compound	system	method	remark	elastic constant C44 [GPa]	elastic constant C55 [GPa]	elastic constant C66 [GPa]
polar orthorhombic Hf0.5Zr0.5O2 (space group Pca2_1) with 6.25% of the cations replaced by Ga and 3.12% of the anions replaced by F	fully relaxed (zero stress), one Hf15Zr15Ga2O62F2 SQS realization, single ferroelectric domain, Voigt axes 1 ∥ long lattice vector and 3 ∥ P counted from fluorite	r²SCAN	not checked against measurements	81	70	110
vacancy-compensated Sr-doped Pca2₁ HfO2 (Sr on 6.25% of cation sites, vacancies on 3.12% of O sites) with the dopants filling adjacent cation planes normal to b in turn	mechanically free, Hf30Sr2O62 cell, monodomain, long axis as 1, polarization as 3, sign of P taken from the fluorite reference	r²SCAN	not checked against measurements	88	69	108